Calculated properties

ωB97X-D3(BJ) predicts that gaseous MnI(CO)4⁻ (doublet, anion of: tetracarbonyliodomanganese) has a distance between Mn and I of 2.630 Å, a shortest center-to-ligand Mn-C distance of 1.793 Å, a longest center-to-ligand Mn–C distance of 1.840 Å, a smallest C–Mn–C bond angle of 91 degrees, a widest C–Mn–C angle of 175 degrees and a smallest angle between Mn–C and Mn–I bonds at the same Mn atom of 87 degrees.
ωB97X-D3(BJ) gives gaseous MnI(CO)4 (name: tetracarbonyliodomanganese) a distance between Mn and I of 2.524 Å, a shortest center-to-ligand Mn-C distance of 1.816 Å, a longest center-to-ligand Mn–C distance of 1.882 Å, a smallest C–Mn–C bond angle of 92 degrees, a widest C–Mn–C angle of 173 degrees and a smallest angle between Mn–C and Mn–I bonds at the same Mn atom of 87 degrees.